bilayer of H-WSTe (S-W-Te from the bottom) on MoSe2 in AbA BcB stacking, stacking notation starts at the bottom, capitals mark anions, common in-plane lattice imposed on the layers by rev-vdW-DF2 (remark: not checked against measurements) -> electrostatic potential step Δφ across the slab (vacuum above minus below) 1297.5 mV, interlayer shear mode of rigid layers 17.9 1/cm, interlayer breathing mode of rigid layers 28.8 1/cm
3L WS2 (AbA/BcB/CbC), bottom-up stacking notation, uppercase anions by HSE06-D3(BJ) on r2SCAN+rVV10 geometries (remark: not checked against measurements) -> electrostatic potential step Δφ across the slab (vacuum above minus below) -48.8 mV, perpendicular 2D polarization P⊥ (positive from bottom to top) -0.432 pC/m
a parallel bilayer of CdI2-type ZnCl2 on H-MoTe2 midway between AbA BcA and AbA CaB stacking, sites lettered from the bottom, anions in capitals, strained to a common lattice by optB86b-vdW (remark: not checked against measurements) -> electrostatic potential step Δφ across the slab (vacuum above minus below) 118.7 mV
antiparallel bilayer of GaSe-type AlTe on InSe in AbbA BaaB stacking, stacking notation starts at the bottom, capitals mark anions, common in-plane lattice imposed on the layers by HSE06-D3(BJ) on r2SCAN+rVV10 geometries (remark: not checked against measurements) -> electrostatic potential step Δφ across the slab (vacuum above minus below) 89.1 mV